Calculated properties

* hydroxylated α-Al2O3(0001) surface with 15.3 bridging OH groups per nm², band of the antisymmetric Al-O stretch of O bonded to three Al (one mode per cell) at the reacting site after the step O-SiMe3* + Al2Me6 → O-Al2Me5* + SiMe4 (earlier: SiMe3(NMe2) binds at O-H and loses NMe2 as HNMe2), 1.4 nm² per periodic cell: r²SCAN+rVV10 (remark: not checked against measurements; the product may have lower forms) surface-normal component of the infrared intensity per cell 30 km/mol
* otherwise H-terminated Si(001)-2×1, band of the symmetric Si-H stretch of SiH3 bonded to Ge (one mode per cell) at the reacting site after the step SiH4(g) → SiH3* + H* (at the two atoms of one dimer (bare Si and bare Ge)), 2.4 nm² per periodic cell: r²SCAN+rVV10 (remark: not checked against measurements; the product may have lower forms) surface-normal component of the infrared intensity per cell 23 km/mol
* OH-terminated α-cristobalite SiO2(101) with 4.9 single Si-OH groups per nm², band of the torsion of OH bonded to Si (mixed with the bend of SiH bonded to two N and O; the lower in wavenumber of 2 such; one mode per cell) at the reacting site after the step Hf-O-H* + SiH(NMe2)3 → Hf-O-SiH(NMe2)2* + HNMe2 (earlier: HfCl4 binds at O-H and loses Cl as HCl, then H2O replaces the grafted group's Cl with OH, releasing HCl (three times)), 1.6 nm² per periodic cell: DFT (PBEsol) (remark: not checked against measurements; the product may have lower forms) surface-normal component of the infrared intensity per cell 7.0 km/mol
* β-Si3N4(0001) with 6.0 NH2 and 6.0 NH per nm², band of the Mo-N stretch of NH2 bonded to Mo (one mode per cell) at the reacting site after the step N-MoF5* + NH3 → N-MoF4(NH2)* + HF (earlier: MoF6 binds at N-H and loses F as HF; one surface proton had also moved), 1.5 nm² cell: rev-vdW-DF2 (remark: not checked against measurements; the product may have lower forms) surface-normal component of the infrared intensity per cell 47 km/mol
* bare molybdenum (110) substrate, band of the antisymmetric W-F stretch of F bonded to Mo and W (mixed with the Mo-F stretch of F bonded to Mo and W; one mode per cell) at the reacting site after the step WF4* → WF3* + F* (earlier: WF6 dissociates at its bond to F, then the fragment gives F to the face), 1.1 nm² per periodic cell: DFT (PBEsol) (remark: not checked against measurements; the product may have lower forms) surface-normal component of the infrared intensity per cell 0.6 km/mol
* amorphous InGaZnO4 with 6.9 OH/nm², band of the O-H stretch of OH bonded to Ga and In (one mode per cell) at the reacting site before the step O-HfCl3* + H2O → O-HfCl2(OH)* + HCl (earlier: HfCl4 binds at O-H and loses Cl as HCl), 1.2 nm² per periodic cell: DFT (PBEsol) (remark: not checked against measurements; one small patch, and a learned potential made the glass; other bonds also changed, which the equation doesn't show; rough, from few k-points) total in-plane IR intensity per cell (both components added) 89 km/mol
* hydroxylated m-HfO2(-111) with 2.3 terminal and 2.3 bridging OH groups per nm², band of the bend of OH bonded to two Hf (the higher in wavenumber of 2 such; 2 modes per cell) at the reacting site before the step O-H* + Si(nPr)Cl3 → O-Si(nPr)Cl2* + HCl, 1.3 nm² per periodic cell: r²SCAN+rVV10 (remark: not checked against measurements) surface-normal component of the infrared intensity per cell 2.0 km/mol
* bare ruthenium (0001) substrate, band of the symmetric Ru-C stretch of CH3 bonded to three Ru (one mode per cell) at the reacting site before the step Me* → CH2* + H* (earlier: Me is adsorbed alone), 1.0 nm² per periodic cell: r²SCAN+rVV10 (remark: not checked against measurements) surface-normal component of the infrared intensity per cell 0.2 km/mol
* Ge(100)-(2×1):H,SH (one of each per dimer, SH at the same end of every dimer in a row), band of the antisymmetric N-C stretch of CH3 bonded to N (3 modes per cell) at the reacting site after the step S-H* + Hf(NMe2)4 → S-Hf(NMe2)3* + HNMe2, 1.3 nm² per periodic cell: DFT (PBEsol) (remark: not checked against measurements; the product may have lower forms; rough, from few k-points) total in-plane IR intensity per cell (both components added) 100 km/mol